Compound & Symmetry & Case & Theory & Remark & Result & measured \\
\hline
MgZn4Se5 & #119 & at the lattice parameters of MgZn4S5 & GGA-PBEsol & - & theoretical band gap 2.03 eV & - \\
beta-NaFeO2-type zinc germanium nitride & - & biaxially strained by +1.5% in the (001) plane & r²SCAN & - & theoretical band gap 2.20 eV & unstrained ZnGeN2 (Pna21): band gap = 3.4 eV (direct) \\
MgCu2SnTe4 & #82 & - & HSE & - & electron effective mass 0.22 m_e & - \\
Rb2PdF3Cl & Amm2 & - & SevenNet-l3i5 (machine-learned potential) & - & formation energy -1.99 eV/atom & - \\
YRu2Zn2C & #123 & - & HSE & - & density of states within about 0.2 eV of the Fermi level 0.320 states/eV per atom; shear modulus (Hill average) 91.41 GPa; Young's modulus (Hill average) 232.5 GPa; elastic constant C11 384.4 GPa; elastic constant C12 96.28 GPa; elastic constant C13 91.72 GPa & - \\
ScYO3 & #148 & - & r²SCAN & without LO-TO splitting & highest zone-center phonon 620 cm-1 & - \\
Mo2SSe3 & #164 & - & rVV10 & without LO-TO splitting & highest zone-center phonon 349 cm-1 & - \\
VCr3S6 & #148 & - & MACE-MPA-0 (machine-learned potential) & not the ground state & shear modulus (Hill average) 45.16 GPa; Young's modulus (Hill average) 109.7 GPa; elastic constant C11 136.3 GPa; elastic constant C12 46.66 GPa; elastic constant C13 30.43 GPa; elastic constant C33 98.86 GPa & - \\
SrMg2N2 & #164 & - & PET-OMAD-S (machine-learned potential) & - & elastic constant C44 85.63 GPa; Poisson's ratio (Hill average) 0.193; longitudinal speed of sound in a polycrystal 7.183 km/s; transverse speed of sound in a polycrystal 4.430 km/s; elastic Debye temperature 600.2 K & - \\
Ca2AuCuP2 & P-6m2 & -1% biaxial strain in the (10-10) plane & SevenNet-0 (machine-learned potential) & - & volume 19.8 Å³/atom & - \\
In2Al2N3As & #8 & - & r²SCAN & - & formation energy -0.48 eV/atom & - \\
L12 FePt3 & #221 & biaxially strained by +1.6% in the (001) plane & PET-OMat-S (machine-learned potential) & not the ground state & energy relative to the unstrained cell 5.276 meV/atom; mean in-plane stress, positive in tension 3.457 GPa & - \\
Gd3AlC & #221 & - & r²SCAN & - & volume 24.1 Å³/atom & - \\
Cd2Ge & Fm-3m & - & HSE & - & volume 23.5 Å³/atom & - \\
silver aluminum selenide & #156 & under uniaxial strain of +1.5% in the [1-100] direction, other dimensions fixed & r²SCAN & - & lowest optical phonon at the zone centre (negative if imaginary) 38.13 cm⁻¹ & - \\
TiRhPtAu & #47 & - & MS-B86bl & - & theoretical band gap 0.00 eV & - \\
Au5Ag & #65 & uniaxial strain ε = -0.5% along [010] & PET-OMAD-S (machine-learned potential) & - & energy relative to the unstrained cell 0.058 meV/atom; uniaxial stress, positive in tension -0.226 GPa & - \\
Zn6S4SeTe & P3m1 & - & r²SCAN & - & hole mass (harmonic mean over directions) 0.325 m_e & - \\
LiScNiGe & #216 & - & DD-RSH-CAM & - & theoretical band gap 0.61 eV & - \\
W2STeSe2 & Cm & - & optB88-vdW & - & hole mass (harmonic mean over directions) 0.930 m_e; energy of mixing from W2STe3 and W2SSe3 in the P3m1 structure 2.335 meV/atom & - \\
Ba2CaAl & #99 & - & r²SCAN & - & volume 44.2 Å³/atom & - \\
Ca4H6BrCl & #12 & biaxially strained by +1.5% in the (010) plane & r²SCAN & - & energy relative to the unstrained cell 1.717 meV/atom; mean in-plane stress, positive in tension 1.218 GPa & - \\
Sc6Bi2SbS3 & C2/m & +0.8% uniaxial strain along [010] & r²SCAN & - & volume 21.8 Å³/atom & - \\
MgHg3S4 & P-43m & - & HSE & - & theoretical band gap 1.33 eV & - \\
Zr3Ru & #71 & - & GGA-PBEsol & - & density of states within about 0.2 eV of the Fermi level 0.976 states/eV per atom; mean Fermi velocity 3.537 10⁵ m/s; shear modulus (Hill average) 57.86 GPa; Young's modulus (Hill average) 150.3 GPa; Poisson's ratio (Hill average) 0.299; longitudinal speed of sound in a polycrystal 5.008 km/s & - \\
B4PAsSb2 & #160 & - & v2-sregTM & - & hole mass (harmonic mean over directions) 0.235 m_e & - \\
ZrTe & P-6m2 & - & AM05 & without LO-TO splitting & highest zone-center phonon 212 cm-1 & - \\
Ru2Ti2CN & #6 & - & r²SCAN & - & density 7.656 g/cm³; mean distance to the nearest neighbour 2.043 Å; lattice constant a 4.716 Å; lattice constant b 3.013 Å; lattice constant c 4.944 Å; β of the conventional cell 90.25 ° & - \\
BeB2C2 & #58 & - & MACE-MPA-0 (machine-learned potential) & - & volume 7.8 Å³/atom & - \\
Ba2AlAu & Amm2 & on the lattice of Ba2MgAu & GGA-PBEsol & - & density of states within about 0.2 eV of the Fermi level 0.928 states/eV per atom; mean Fermi velocity 2.658 10⁵ m/s; Drude plasma energy (mean over directions) 2.436 eV; resistivity times mean free path, ρλ (mean over directions) 27.75 10⁻¹⁶ Ω m² & - \\
In5As2Sb3 & #160 & biaxially strained by +0.75% in the (11-20) plane & GGA-PBEsol & without LO-TO splitting & highest zone-center phonon 203 cm-1 & - \\
CdZn4S2Se3 & R3m & - & r2SCAN+D3(BJ)-ATM & doubtful: it includes the strain energy of another functional's geometry & formation energy -0.87 eV/atom & - \\